Simulation summary

| Formula | Space group | System | measured | Functional | Remark | Result |
|---|---|---|---|---|---|---|
| Hf$_{2}$Se$_{3}$ (010) | C2/c, monoclinic | 16.7 Å film | - | HSE06 | - | vacuum work function 3.95 eV |
| NbIr4Al5 | P4/mmm | (110) surface, 8.4 Å film | - | HSE06 | - | calculated band gap 0.00 eV |
| BaCaZnSb$_{2}$ | Cmc2$_{1}$, orthorhombic | point defect Te$_\text{Sb}$ (8-fold site), 1 in 12 | - | HSE06 | doubtful | ΔE$_{sub}$ -0.42 eV |
| ZrNbCN | Pmm2, orthorhombic | - | - | MS-B86bl | - | average DOS within approximately ±0.4 eV of the Fermi level 0.322 states/eV per atom |
| Ti$_{5}$Nb$_{5}$Mo$_{2}$ | C2/m, monoclinic | neutral point defect V$_\text{Ti}$ (next to 6 Mo, 6 Nb and 2 Ti), 36-atom cell, from the pure elements | - | r2SCAN+D3(BJ)-ATM | - | formation enthalpy 3.12 eV |
| Zr$_{2}$Ta$_{2}$MoC$_{5}$ | Cm, monoclinic | point defect P$_\text{C}$ (next to 6 Ta), 1 in 15 | - | HSE06 | - | ΔE$_{sub}$ 1.31 eV |
| Ti$_{3}$RuZn$_{2}$ | - | (101) surface slab, about 9 Å thick ({310} on the underlying cubic axes) | - | PBEsol | - | average DOS within approximately ±0.2 eV of the Fermi level 0.887 states/eV per atom |
| Hf$_{5}$Co$_{4}$Pd (110) | P4/mmm, tetragonal | 8.8 Å film | - | PBEsol | - | average DOS within approximately ±0.2 eV of the Fermi level 0.753 states/eV per atom; near-E$_{F}$ spin polarization 4.80 %; highest spin magnetic moment among all atomic sites 0.296 μ_B |
| Mg$_{2}$Cd$_{3}$S$_{3}$Te$_{2}$ (11$\bar{2}$0) | R3m, rhombohedral | 8.5 Å film | - | sX-LDA | - | calculated lowest direct bandgap 2.011 eV |
| Ni8P | I4/mmm | - | - | PBEsol | - | total magnetic moment per atom 0.26 μB per atom |
| Pb$_{7}$STe$_{6}$ | P$\bar{1}$, triclinic | point defect In$_\text{Pb}$ (site 4 of 4), 1 in 14 | - | rMS-RPBEl | doubtful: it includes the strain energy of another functional's geometry | ΔE$_{sub}$ 0.55 eV |
| SnSi6Ge7 | Cm | neutral Ge vacancy (site 4 of 7), 42-atom cell, from the pure elements | - | PBEsol | - | formation enthalpy 1.77 eV |
| orthorhombic CoSe$_{2}$ (010) | - | 17.2 Å film | - | LDA | - | vacuum work function 5.36 eV |
| V$_{3}$Te$_{2}$Se$_{4}$ | Cm, monoclinic | - | - | LDA | - | average DOS within approximately ±0.4 eV of the Fermi level 0.649 states/eV per atom |
| BaAu2SnS4 | I222 | - | BaAu2SnS4 (C2221): density = 6.418 g/cm³ (X-ray density) | HSE06 | - | unit cell dimension a 6.548 Å; unit-cell edge length b 8.110 Å; c lattice constant 8.202 Å; crystal density 5.934 g/cm³; mean nearest-neighbor separation 2.454 Å; shortest interatomic distance 2.324 Å |
| Ga7BAs4Sb4 | P1 | - | - | optB88-vdW | doubtful: the k-points may have missed a band edge, or a crossing of bands | calculated HOMO-LUMO energy gap ΔE$_{HL}$ 0.056 eV |
| MgZnLa$_{2}$Sn$_{2}$ | Immm, orthorhombic | - | - | r2SCAN | - | average DOS within approximately ±0.4 eV of the Fermi level 0.461 states/eV per atom; isotropic shear modulus μ (Hill approximation) 33.75 GPa; aggregate Young's modulus Y (VRH) 83.99 GPa; MgLaSn–ZnLaSn mixing energy (I4/mmm endmembers as reference) -0.068 meV per atom; VRH Poisson's ratio 0.244; longitudinal sound velocity v$_{l}$ (polycrystalline) 4.060 km/s |
| Co$_{3}$Pt$_{3}$Cu | R3m, rhombohedral | point defect Fe$_\text{Co}$ (site 1 of 3), 16.7% Fe | - | r2SCAN | - | average DOS within approximately ±0.4 eV of the Fermi level 0.834 states/eV per atom; near-E$_{F}$ spin polarization -60.37 %; total spin moment per cell 14.9 μ_B; highest spin magnetic moment among all atomic sites 3.147 μ_B |
| Zr$_{2}$NbMoS$_{8}$ | Imm2, orthorhombic | neutral point defect V$_\text{S}$ (site 1 of 4), 24-atom cell | - | r2SCAN+rVV10 | - | average DOS within approximately ±0.4 eV of the Fermi level 0.439 states/eV per atom |
| Ba$_{6}$Au$_{2}$Al | Fmmm, orthorhombic | - | - | PET-OMAD-S (machine-learned potential) | - | lowest ω$_{opt}$(Γ) (< 0 if imaginary) 36.67 1/cm |
| YRuCo2Ga4 | R-3m | Sn substituting for Ga (13-fold site), 1 in 16 | - | PET-OMAD-S (machine-learned potential) | - | ΔE$_{sub}$ 0.70 eV |
| CaAu3Zn3 | - | (0001) film, about 10 Å thick (on the ordered crystal's own axes), with La for the outermost Ca | - | HSE06 | - | vacuum work function 3.13 eV |
| W$_{5}$Mo$_{7}$ | P2/m, monoclinic | point defect Pb$_\text{Mo}$ (site 4 of 4), 1 in 14 | - | r2SCAN | - | unit cell dimension a 5.510 Å; unit-cell edge length b 4.485 Å; c lattice constant 7.781 Å; ⟨d$_{NN}$⟩ (dopant site, 8-fold coordination) 2.833 Å; relative change in volume per atom 1.706 % |
| half-Heusler ZrPdGe (110) | F$\bar{4}$3m, cubic | 8.6 Å film | - | mTASK | - | ionization potential (IP) 3.30 eV |